Simulation summary

* amorphous Al2O3 on amorphous SiO2, Si atom (bonded to 3 O at 1.63 to 1.65 Å and 1 Si at 2.50 Å; 1.2 Å from the defect's centre; 3.8 Å into the amorphous SiO2 from the interface) at an O vacancy (charge 0; 2.9 Å into the amorphous SiO2 from the interface) in a stack: HSE06 ΔSCF (remark: atoms' shifts narrowly missed their lab check; one small model of the interface; the frozen core made Si's shifts 12% too large in test molecules) Si 2p core-level shift (CLS) referenced to the same atom in the defect-free cell -0.44 eV